formula	space group	system	method	remark	result	measured
fcc palladium	-	(111) face, t_film = 15.7 Å	DFT (LDA)	doubtful: it includes the strain energy of another functional's geometry	γ_surf 1.88 J/m^2	Pd (fcc, Fm-3m): mean surface energy 2.1 J/m²
monoclinic Cu3Al2InO6	#12	-	DFT-r2SCAN	-	ΔE_f -1.93 eV atom⁻¹	-
orthorhombic ordered Sn0.5Si0.5O2	#47	-	HSE06@PBE	-	calculated energy band gap 3.66 eV	-
orthorhombic GaAl2As3	#44	(010) face, t_film = 12.2 Å	SCAN	doubtful: it includes the strain energy of another functional's geometry	γ_surf 0.89 J/m^2	-